Computed values

formula & symmetry & system & functional & remark & result \\
\hline
CdHgSTe & No. 160 & -3% biaxial strain parallel to (0001) & PET-OMAD-S (machine-learned potential) & without LO-TO splitting & maximum zone-center phonon frequency (no LO-TO splitting) 262 cm^-1 \\
ordered ZnS0.75Se0.25 & No. 156 & +1.2% shear, axes [0001] and [1-100] & PET-OMAD-S (machine-learned potential) & - & energy relative to the unstrained structure 0.237 meV/atom; τ_shear 0.321 GPa \\